Computed values

| Compound | Case | Functional | Remark | Mean bond distance from O to its 3 nearest-neighbor cations at the surface where the vacuum level is higher [Å] | Mean net atomic charge from Bader analysis for oxygen bonded to 3 cations at the surface with the higher vacuum energy level [e] | Mean bond distance from O to its 4 nearest-neighbor cations at the surface where the vacuum level is higher [Å] | Mean net atomic charge from Bader analysis for oxygen bonded to 4 cations at the surface with the higher vacuum energy level [e] | Average bond length of 1-fold cation-coordinated OH at the termination with the higher vacuum level [Å] | Average partial charge (Bader) on OH attached to 1 cation on the face where the vacuum level is higher [e] |
|---|---|---|---|---|---|---|---|---|---|
| m-Hf0.5Zr0.5O2 (-111) slab in vacuum (P21/c, 6 cation layers) | Hf planes alternating with Zr planes, H2O coverage: 2 per 44 Å² cell on each face | r2SCAN+rVV10 | not checked against measurements; sensitive to the arrangement of H | 2.13 | -1.32 | 2.18 | -1.36 | 2.09 | -0.69 |